Calculated properties

PtNi3Si5 (P3m1) by r2SCAN meta-GGA → unit cell dimension a 3.745 Å, c-axis lattice parameter 9.889 Å
ZnS (P3m1), Sn substituting for S (site 8 of 8), 4.17% Sn by r2SCAN meta-GGA → total spin moment m_s of the cell 2 μ_B, max. atomic spin moment m_s 0.371 μ_B
cubic ScHf₆N₈ (Fm-3m, no. 225), neutral O interstitial, calculated in a cell of 30 atoms by rev-vdW-DF2 → average DOS within approximately ±0.4 eV of the Fermi level 0.146 states/eV per atom
hexagonal Zr₄InC₂S (P-6m2, no. 187), neutral interstitial C, calculated in a cell of 32 atoms by r2SCAN+SOC (remark: doubtful: the average over energy may be far from the value at the Fermi level itself, and can even change the other way) → average DOS within approximately ±0.4 eV of the Fermi level 0.328 states/eV per atom
trigonal TaNbMo₅P₇ (P3m1, no. 156), neutral Mo vacancy defect (site 2 of 5), calculated in a cell of 42 atoms by r2SCAN meta-GGA → average outward displacement of the defect's nearest neighbors -0.063 Å, displacement d_max of the most displaced host atom 0.068 Å
orthorhombic YSc₂InN₄ (Pmmm, no. 47) by r2SCAN meta-GGA → unit cell dimension a 3.295 Å, unit cell dimension b 4.701 Å, c-axis lattice parameter 6.519 Å
tetragonal TiCoNiZn (I-4m2, no. 119) by r2SCAN meta-GGA → average DOS within approximately ±0.4 eV of the Fermi level 0.568 states/eV per atom
MgZnO2 (P3m1), Al substituting for Zn, 1 in 9 by GGA-PBEsol → substitution energy E_sub -2.56 eV
trigonal Sn₂PtS₃Se₃ (P3m1, no. 156), Ge at the Sn position (site 2 of 2), 1 of 8 replaced by DD-RSH-CAM → computed maximum gap around the Fermi energy 0.640 eV, computed gap between the highest occupied and lowest unoccupied levels 0.640 eV
BaNi2Ge (P63/mmc), (10-10) surface, 10.7 Å film by PET-OMat-S (machine-learned potential) → E_surf 1.08 J/m^2
BaInGe (P3m1), (11-20) surface, 6.8 Å film by GGA-PBEsol → average DOS within approximately ±0.2 eV of the Fermi level 0.418 states/eV per atom
RhCu2Al3 (P-3m1), neutral Al-on-Rh antisite, 36-atom cell, from the pure elements by PET-OMat-S (machine-learned potential) → formation enthalpy 2.89 eV
orthorhombic Pd₅In₂Ge (Pbam, no. 55) by r2SCAN meta-GGA → cell volume per atom 16.2 Å3/atom
Sr₃Co₂O₄Cl₂, (101) slab, thickness ≈ 8 Å, Ni substituted for the outermost Co by GGA-PBEsol → average DOS within approximately ±0.2 eV of the Fermi level 0.497 states/eV per atom, degree of spin polarisation around E_F -88.52 %, max. atomic spin moment m_s 1.715 μ_B
rhombohedral In₅N₃P₂(11-20) surface (R3m, no. 160), 7.5 Å slab by r2SCAN meta-GGA → computed minimum vertical band gap 0.764 eV
stannite-type CZTS by revPBE0 → computed maximum gap around the Fermi energy 1.984 eV, computed gap between the highest occupied and lowest unoccupied levels 1.984 eV
Zn2SiO4-V (Imma), Cd substituting for Zn (site 2 of 3), 1 in 8 by MACE-MPA-0 (machine-learned potential) → substitution energy E_sub 0.95 eV
ScPt7 (Fm-3m) by GGA-PBEsol → average DOS within approximately ±0.4 eV of the Fermi level 0.940 states/eV per atom
tetragonal ordered In₀.₆Ga₀.₄Sb (I-4m2, no. 119) by MACE-MPA-0 (machine-learned potential) → lowest ω_opt(Γ) (< 0 if imaginary) 38.37 cm⁻¹
monoclinic CsBeBr₃ (C2/m, no. 12), neutral Cs vacancy defect, calculated in a cell of 40 atoms by r2SCAN meta-GGA → average outward displacement of the defect's nearest neighbors 0.017 Å, displacement d_max of the most displaced host atom 0.165 Å
rhombohedral GaAl₄P₂As₃ (R3m, no. 160), neutral As vacancy defect (site 3 of 3), calculated in a cell of 70 atoms by DD-RSH-CAM → max. atomic spin moment m_s 0.086 μ_B
tetragonal Zr₅NbCN₅ (P4/mmm, no. 123), neutral N vacancy defect (next to 1 Nb and 5 Zr), calculated in a cell of 48 atoms by r2SCAN meta-GGA → average outward displacement of the defect's nearest neighbors 0.030 Å, displacement d_max of the most displaced host atom 0.041 Å
orthorhombic RaSr₃S₄ (Cmmm, no. 65), neutral Sr vacancy defect (site 1 of 2), relative to the pure elements, supercell of 32 atoms by GGA-PBEsol → formation enthalpy 7.64 eV
trigonal TiTa₂V₃C₃ (P3m1, no. 156) by optB86b-vdW → average DOS within approximately ±0.4 eV of the Fermi level 0.661 states/eV per atom
Sb6S4Te5 (C2/m) by PET-MAD-S 1.6+D3(BJ) (machine-learned potential) → cell volume per atom 29.0 Å3/atom
beta-gallium nitride, As at the Ga position, 1 of 16 replaced by HSE06 hybrid DFT → computed maximum gap around the Fermi energy 1.739 eV, computed gap between the highest occupied and lowest unoccupied levels 1.463 eV [observed: undoped GaN (zincblende, F-43m): band gap = 3.27 eV (direct)]
tetragonal ThPt₂(001) surface (I4/mmm, no. 139), 7.2 Å slab by r2SCAN meta-GGA → average DOS within approximately ±0.2 eV of the Fermi level 0.318 states/eV per atom
trigonal BaLaAu₂Zn₂ (P-3m1, no. 164), Al at the Zn position, 1 of 8 replaced by r2SCAN meta-GGA → average DOS within approximately ±0.4 eV of the Fermi level 0.700 states/eV per atom
Ti5Ru4Rh (P4/mmm) by r2SCAN+rVV10 → heat of formation -0.84 eV/atom
hexagonal MnFeGe (P-62m, no. 189), neutral Mn vacancy defect, relative to the pure elements, supercell of 27 atoms by AM05 (remark: doubtful: it includes the strain energy of another functional's geometry) → formation enthalpy 1.40 eV
tetragonal CoNi₂Al₂(001) surface (I4/mmm, no. 139), 7.2 Å slab by MACE-MPA-0 (machine-learned potential) → E_surf 2.86 J/m^2
LaGaSe2 (Pmn21), neutral La vacancy, 32-atom cell, from the pure elements by r2SCAN meta-GGA → formation enthalpy 6.30 eV